AgCr₃O₉ (silver chromium oxide) in C222₁, No. 20 was studied in r²SCAN+U, where its energy of formation equals -1.41 eV/atom.

Within DFT (r2SCAN), Sr₂Ag₄In₃Al intermetallic in P-4m2, No. 115 is found to have an energy of formation of -0.30 eV/atom.

Ba₃PrRhO₆ (barium praseodymium rhodium oxide) in R-3c, No. 167 was studied in DFT (r2SCAN), where its energy of formation equals -2.66 eV/atom.

AgMg₅S₆ (silver magnesium sulfide) in C2/m, No. 12 was studied in DFT (r2SCAN), where its energy of formation equals -1.34 eV/atom.

Within r²SCAN+rVV10, K₂CaMgAs₂ (potassium calcium magnesium arsenide) in P-4m2, No. 115 is found to have an energy of formation of -0.93 eV/atom.

Hf₂Ir₂Sn intermetallic in P4/mbm, No. 127 was studied in DFT (r2SCAN), where its energy of formation equals -0.84 eV/atom.

K₂CeCuCl₈ (potassium cerium copper chloride) in P-1, No. 2 was studied in r²SCAN+U+rVV10, where its energy of formation equals -1.84 eV/atom.

Within DFT (r2SCAN), HfNbMn intermetallic in Imma, No. 74 is found to have an energy of formation of -0.05 eV/atom.

Hf3ZrZn2 in P4/mmm was studied in DFT (r2SCAN), where its energy of formation equals -0.15 eV/atom.

Cs₂NaCdAs₂ (cesium sodium cadmium arsenide) in Ibam, No. 72 was studied in r²SCAN+rVV10, where its energy of formation equals -0.52 eV/atom.

Nb₂Te₃S in P3m1, No. 156 was studied in r²SCAN+rVV10, where its energy of formation equals -0.69 eV/atom.

CuAl7 in Fm-3m was studied in DFT (r2SCAN), where its energy of formation equals -0.01 eV/atom.

Within DFT (r2SCAN), ScPd₂Si₂ (scandium palladium silicide) in Cmc2₁, No. 36 is found to have an energy of formation of -0.82 eV/atom.

MgMnAu₂O₆ (magnesium manganese gold oxide) in C2/c, No. 15 was studied in r²SCAN+U, where its energy of formation equals -1.15 eV/atom.

Rb₂Np₂Se₅ (rubidium neptunium selenide) in Cmce, No. 64 was studied in r²SCAN+rVV10, where its energy of formation equals -1.57 eV/atom.

Ag₇Al₃ intermetallic in Pmm2, No. 25 was studied in DFT (r2SCAN), where its energy of formation equals -0.01 eV/atom.